Within r²SCAN+rVV10//rev-vdW-DF2, adsorbed cyclic CH2CH2CHCHCH on the RhAl(110) surface exposing both Al and Rh (remark: the same calculation in rev-vdW-DF2 missed its lab check) is found to have a formation energy (reference species: CH4(g), H2(g)) of 4.75 eV. Within HSE06 on r²SCAN geometries, a Ga atom (bonded to 4 O; 3.74 Å from the defect) at an O vacancy holding two H (charge 0; as two H on metals; the missing O was bonded to 2 In and 2 Ga; nearest metals Ga at 1.8 Å, In at 2.1 Å, Ga at 2.4 Å, In at 2.5 Å and In at 3.6 Å) in amorphous InGaZnO4 generated with a cooling rate of 270 K/ps (remark: such values missed their lab check; a learned potential made the glass) is found to have a ⁷¹Ga C_Q of 13.4 MHz. gaseous MoO2I (name: iododioxomolybdenum) was studied in ωB97M-V//ωB97X-D3(BJ) (remark: not checked against measurements; spin-contaminated; probably a little low, as the bonds to iodine come out too short), where its EA_vert equals 2.33 eV. interstitial C at the coincidence interface of NiAl(110) with two sheets of graphene (one solute atom per 1.04 nm², matched at 9:20 surface cells, rotated by 30°, graphene strained by 0.8% and -1.2%) was studied in r²SCAN+rVV10 (remark: the same calculation in r2SCAN missed its lab check; an idealized interface, with no sites tried inside the graphene; may not be fully relaxed), where its Rice-Wang strengthening energy per solute atom (positive = strengthening, negative = embrittling), solute remaining on the NiAl surface equals 0.05 eV and its segregation-induced change in W_sep per unit area (solute staying on the NiAl fracture surface) equals 0.01 J/m^2. Within r²SCAN, an excess Li atom dissolved in porous OSG (SiCOH) at two methyl groups per three Si (charge +1, Fermi level at mid-gap, mean over cells' lowest sites) (remark: not checked against measurements; the glass is a bond-switching model) is found to have a solution energy relative to bulk Li of -1.30 eV and a solution energy (atomic Li reference) of -2.87 eV. ZnO in the P63mc structure containing 5.9×10²⁰ selenium impurities per cubic centimeter on 1.39% of the oxygen lattice positions (periodic array of neutral dopants, at the undoped r2SCAN lattice, no spin-orbit coupling) was studied in r²SCAN (remark: not checked against measurements), where its theoretical bandgap of the undoped material equals 1.232 eV. the reaction Ti(N(CH3)2)2Cl2* + Al(CH3)2* → Ti(N(CH3)2)2Cl* + Al(CH3)2Cl* on Al-terminated Al3Ti(110) was studied in rev-vdW-DF2 (remark: this method missed its lab check; further bonds break past the saddle), where its E_TS − E_IS, with the reactants adsorbed separately as the initial state equals 0.64 eV. gaseous n-C3F7 (name: heptafluoropropyl radical) was studied in binary-encounter-Bethe (BEB) theory on Hartree-Fock orbitals with an ωB97M-V threshold (remark: not checked against measurements), where its electron-impact ionization rate constant (Maxwellian EEDF, T_e = 2 eV) equals 3.5e-17 m³/s, its electron-impact ionization rate constant (Maxwellian EEDF, T_e = 3 eV) equals 3.6e-16 m³/s, its electron-impact ionization rate constant (Maxwellian EEDF, T_e = 5 eV) equals 3.6e-15 m³/s and its electron-impact ionization rate constant (Maxwellian EEDF, T_e = 10 eV) equals 3.3e-14 m³/s. Within PBEsol on rescaled r²SCAN geometries, the Br_i defect in Ru (P6_3/mmc, no. 194) (most stable site, Br next to 4 Ru, Br taken from HBr with release of H2) (remark: not checked against measurements; the small cell strains the interstitial, raising its energy) is found to have an energy of solution ΔE_sol (ZPE not included) of 9.90 eV and an E_sol incl. r2SCAN ZPE of 9.94 eV. the reaction SiFClBr2(g) + e⁻ → SiClBr2⁺(g) + F⁻(g) + e⁻ was studied in r²SCAN-D4//ωB97X-D3(BJ) (remark: not checked against measurements), where its reaction threshold energy from thermochemistry at 0 K equals 10.79 eV. Within harmonic transition-state theory on optB88-vdW//rev-vdW-DF2, BCl3* → BCl2* + Cl* on Mo(111) (remark: the same calculation in rev-vdW-DF2 missed its lab check on barriers) is found to have a log10 of the forward rate coefficient in s⁻¹ at 200 °C of 12.4, a log10 of the forward rate coefficient in s⁻¹ at 300 °C of 12.5, a log10 of the forward rate coefficient in s⁻¹ at 400 °C of 12.5, a log10(k_rev/s⁻¹) at 300 °C, per site at unit coverages of 7.7 and a log10 of the reaction probability per gas-surface collision at 300 °C of 0.0. Within r²SCAN, GaAs (F-43m) (in tension along [221], other stresses relaxed) is found to have a true stress at 15% tensile strain of 12.7 GPa, a true stress at 17.5% tensile strain of 13.1 GPa and a true stress at 20% tensile strain of 12.8 GPa. the aqueous equilibrium C6H15NO3 ⇌ C6H14NO3⁻ + H⁺ (ligand, in any protonation state: triethanolamine) was studied in r²SCAN-D4/SMD//B3LYP-D4 with 12 explicit outer waters (remark: the method's mean absolute error on like measurements is 2.0 log units), where its acid dissociation constant (pKa) at 25 °C equals 10.3. A surface Hf atom (bonded to 7 O, and to O of the adsorbate; 1.5 Å below the adsorbate-free surface's top heavy atom) beside reacted H2O2 (split into HO2 (on Hf) and H (on O)) on bare monoclinic HfO2(-111) (coverage 0.76 per nm²) was studied in r²SCAN ΔSCF on r²SCAN+rVV10 geometries (remark: its lab check passed, but had no case like this; other products may be lower; less sure for a transition metal in a compound), where its binding energy offset of the hafnium 4f7/2 photoemission peak from the substrate's own peak equals 0.17 eV, its initial-state Hf 4f7/2 chemical shift referenced to the substrate signal equals 0.08 eV and its Hf 4f7/2 final-state shift vs. the substrate line equals 0.09 eV. monoclinic (P21/c) Hf0.5Zr0.5O2 with Al on 3.12% of cation sites and F on 1.56% of anion sites (stress-free, one quasi-random Zr16Hf15AlO63F cell) was studied in GGA-PBEsol (remark: not checked against measurements), where its shortest pseudocubic lattice parameter equals 5.109 angstrom, its intermediate pseudocubic lattice constant equals 5.173 angstrom and its longest pseudocubic lattice parameter equals 5.296 angstrom. Within r²SCAN ΔSCF on r²SCAN+rVV10 geometries, a C atom (in C12H31MoN4; bonded to 3 H and C; C-C 1.54 Å; one of 3 alike) of the adsorbed product of the step O-H* + Mo(NtBu)2(NMe2)2 → O-Mo(NtBu)(NHtBu)(NMe2)2* on α-cristobalite SiO2(101) surface with 4.9 single silanol groups per nm² (coverage 0.61 per nm²) (remark: not checked against measurements; the product may have lower forms) is found to have a core-level C 1s binding-energy shift (relative to C bonded to 3 H and C in gaseous Mo(NtBu)2(NMe2)2) of 0.88 eV, an initial-state part of the C 1s shift (relative to C bonded to 3 H and C in gaseous Mo(NtBu)2(NMe2)2) of 1.37 eV and a final-state (screening) part of the C 1s shift (relative to C bonded to 3 H and C in gaseous Mo(NtBu)2(NMe2)2) of -0.49 eV. on Cu(111), the step Cu(P(CH3)3)(a) → Cu(a) + P(CH3)3(a) was studied in rev-vdW-DF2 (remark: this method puts whole depositions too far uphill), where its energy change of the surface reaction, each species adsorbed on its own equals 0.17 eV. Within ωB97M-V//ωB97X-D3(BJ), gaseous TaCl4(OSiH3) (name: tetrachloro(siloxo)tantalum) (remark: not checked against measurements) is found to have a vertical ionization potential of 11.01 eV, an adiabatic ionization energy (AIE) of 9.85 eV, an EA_vert of 2.09 eV, an AEA of 2.44 eV and a vertical detachment energy (VDE) of the anion of 2.83 eV. the (210) AlMo3 surface (Pm-3n, no. 223) (outer planes as cut: AlMo4/Mo/Al/Mo at depths of 0.0/0.6/1.1/1.7 Å) was studied in RPBE//rev-vdW-DF2 (remark: not checked against measurements), where its E_surf (at mid-range chemical potentials) equals 2.87 J/m^2. the (110) PbS surface (Fm-3m, no. 225) (16.9 Å slab, with a stepped cut in a cell of 5.98 × 8.45 Å) was studied in r²SCAN (remark: may depend on the slab's thickness; may be a surface state), where its binding energy of the highest occupied state relative to the vacuum level equals 4.62 eV. the aqueous equilibrium [In(C3H2O4)(H2O)4]⁺ ⇌ [In(C3H2O4)(OH)(H2O)3] + H⁺ (ligand, in any protonation state: malonate) was studied in ωB97M-V/SMD//B3LYP-D4 with 12 explicit outer waters (remark: this method missed its lab check; the method's mean absolute error on like measurements is 1.6 log units), where its acid dissociation constant (pKa) at 25 °C equals 3.9 and its ΔG°_rxn(25 °C) equals 22.0 kJ mol⁻¹. the gas-phase ion-pair formation e⁻ + W(vinyl)Cl5 → WCl5⁻ + C2H3⁺ + e⁻ was studied in ωB97M-V//ωB97X-D3(BJ) (remark: not checked against measurements; far from the other functionals), where its reaction threshold energy from thermochemistry at 0 K equals 6.11 eV. Within scalar-relativistic PBE0, an isolated pair of neutral Tc and Ir atoms (lowest electronic state found, relative to the separate atoms) (remark: not checked against measurements; lacks spin-orbit coupling, which matters here) is found to have an interaction potential at an internuclear distance of 1.8 Å of -0.649 eV and an interaction potential at an internuclear distance of 2 Å of -2.709 eV. Within BEEF-vdW on rescaled rev-vdW-DF2 geometries, Nb in place of one Si atom in the top plane of the Ni/Si-terminated NiSi(111) surface (axes b < a < c) (remark: the same calculation in rev-vdW-DF2 missed its lab check on pure metals) is found to have a ΔE_sub (Nb from Nb(s), Si to Si(s)) of 1.13 eV and a segregation energy ΔE_seg referenced to a like site 4.9 Å beneath the surface (negative values favour this site) of -0.38 eV. The I3 (T2) fault on the (0001) plane of SZn (P6_3mc, no. 186) was studied in r²SCAN, where its expansion normal to the fault plane equals -0.018 angstrom and its −eΔφ across the fault, going toward the cation face (φ = electrostatic potential) equals -0.022 eV. the dissociation of gaseous GeS2⁺ into GeS and S⁺ was studied in ωB97M-V//ωB97X-D3(BJ) (remark: not checked against measurements), where its dissociation energy D_0 equals 3.00 eV. Within r²SCAN + Boltzmann transport with a constant relaxation time, L12 AlZr3 (r2SCAN structure) (remark: this method missed its lab check on Hall coefficients for a constant mean free path; the mean Hall coefficient's sign depends on the scattering that is assumed) is found to have an ordinary low-field Hall coefficient R_H at 295 K (negative for electrons) of 2.05 ×10⁻¹⁰ m³/C. a free-standing (100) film of 6 cation layers cut from polar orthorhombic (Pca21) ZrO2 (polar axis c, 1×2 cell, bare, doped with 1 Ti for Zr per 51 Å² cell, dopants in the second cation layer) was studied in LDA on r²SCAN+rVV10 geometries (remark: the same calculation in r2SCAN+rVV10 missed its lab check; the doped film is only metastable; includes the doped film's leaving its phase with the dopants in the middle), where its E_seg (vs. middle of the film, negative = favorable) equals 0.469 eV per Ti. Within r²SCAN, copper at the coincidence-lattice interface of iridium (111) with the oxygen-terminated (0001) face of α-quartz SiO2 (most stable site, one solute atom per 0.83 nm², matched at 13:4 surface cells, rotated by 13.9°, SiO2 strained by -0.4% and -0.4%) (remark: an idealized interface, with no sites tried inside the SiO2; the partner has distorted) is found to have a smallest Cu-Ir spacing around the Cu solute of 2.66 angstrom, a smallest Cu-O spacing around the Cu solute of 3.00 angstrom, a smallest Cu-Si spacing around the Cu solute of 3.47 angstrom, a net atomic charge of the Cu solute (Bader) of 0.39 e and a Voronoi atomic volume of segregated Cu of 16.4 Å3. Within rev-vdW-DF2, the band of the symmetric C-H stretch of CH3 bonded to N (mixed with the C-H stretch of CH3 bonded to N; 2 modes per cell) at the reacting site after the step N-H* + HfCp(NMe2)3 → N-Hf(C5H5)(NMe2)2* + HNMe2 on (0001)-oriented β-Si3N4 with 6.0 NH2 and 6.0 NH surface species per nm² (1.5 nm² cell) (remark: the product may have lower forms) is found to have a d_avg of the bonds involved in the stretching mode of 1.112 angstrom. Within r²SCAN-D4//ωB97X-D3(BJ), gaseous SrI (name: strontium monoiodide) (remark: not checked against measurements; the neutral has a lower form) is found to have a vertical ionization potential of 5.48 eV, an adiabatic ionization energy (AIE) of 5.52 eV and an AEA of 1.11 eV. gaseous VS⁻ (triplet, anion of: vanadium monosulfide) was studied in ωB97X-D3(BJ) (remark: a ground state's spin is unsure), where its r(V-S) equals 2.109 angstrom.